Simulation summary

WC run on iron(II) iodide, 2D sheet, under +0.5% of biaxial strain in its plane (remark: not the ground state) finished: electronic density of states near the Fermi level (within about 0.4 eV) = 0.982 states/eV per atom, spin polarization ratio near the Fermi energy = -91.66 %, largest local spin magnetic moment μ_spin = 3.454 Bohr magnetons
LDA run on Sr7Mg in P-6m2 (remark: doubtful) finished: electronic density of states near the Fermi level (within about 0.4 eV) = 1.020 states/eV per atom
r2SCAN+SOC run on HfZr3CN3 in Pmmm, orthorhombic, neutral Hf-on-Zr antisite defect (site 1 of 2), 32-atom cell finished: electronic density of states near the Fermi level (within about 0.4 eV) = 0.280 states/eV per atom
r2SCAN run on Ti2NbTa2C5 (titanium niobium tantalum carbide) in R3m, rhombohedral finished: electronic density of states near the Fermi level (within about 0.4 eV) = 0.296 states/eV per atom
PBEsol run on intermetallic GaAl6 in C2/m, monoclinic finished: electronic density of states near the Fermi level (within about 0.4 eV) = 0.392 states/eV per atom
revTPSS run on intermetallic Pd3Pt3Ga2 in Fmmm, orthorhombic (remark: doubtful) finished: electronic density of states near the Fermi level (within about 0.4 eV) = 0.717 states/eV per atom
LAK run on In3AlN2P2 in Cmm2 (remark: doubtful) finished: electronic density of states near the Fermi level (within about 0.4 eV) = 0.035 states/eV per atom
revPBE+D3(BJ) run on strontium digallide in P6/mmm, hexagonal finished: electronic density of states near the Fermi level (within about 0.4 eV) = 0.429 states/eV per atom
vdW-DF-cx run on NbW2MoS8 in P3m1, neutral S vacancy (site 5 of 8), 36-atom cell finished: electronic density of states near the Fermi level (within about 0.4 eV) = 0.254 states/eV per atom
WC run on L21 NbRu2Al, neutral Al-on-Ru antisite defect, 32-atom cell (remark: doubtful) finished: electronic density of states near the Fermi level (within about 0.4 eV) = 0.185 states/eV per atom
r2SCAN run on tetragonal tungsten disilicide in I4/mmm, tetragonal, under +2% of biaxial strain in the (001) plane finished: electronic density of states near the Fermi level (within about 0.4 eV) = 0.101 states/eV per atom
PBE run on FeNiB in Amm2, Cu substituting for Ni (site 2 of 3), 1 in 8 finished: electronic density of states near the Fermi level (within about 0.4 eV) = 0.799 states/eV per atom, spin polarization ratio near the Fermi energy = -32.32 %, total spin magnetic moment of the cell = 15.55 Bohr magnetons, largest local spin magnetic moment μ_spin = 2.085 Bohr magnetons